First-principles data

r2SCAN+rVV10 predicts that Be₂GeP₄Sn [I4̄] has a shear modulus of 62 GPa and a Young modulus of 150 GPa. r2SCAN predicts that sinhalite (AlBMgO₄) has a shear modulus of 122 GPa and a Young modulus of 299 GPa. r2SCAN+rVV10 predicts that Ba₂N₃Ta [C2/c] has a shear modulus of 32 GPa and a Young modulus of 84 GPa. r2SCAN+rVV10 predicts that Cu₁₆Mg₈MoSn₇Te₃₂ [I4̄2m] has a shear modulus of 19 GPa and a Young modulus of 51 GPa. r2SCAN predicts that Pd₆Sc₅Y [P4/mmm] has a shear modulus of 39 GPa and a Young modulus of 105 GPa. r2SCAN gives BNZr₄ [R3̄m] a shear modulus of 53 GPa and a Young modulus of 139 GPa. r2SCAN gives Ta₁₃W₃ [Pm3̄m] a shear modulus of 67 GPa and a Young modulus of 184 GPa. r2SCAN+rVV10 predicts that GdTa3O9 [P21/m] has a shear modulus of 94 GPa and a Young modulus of 234 GPa.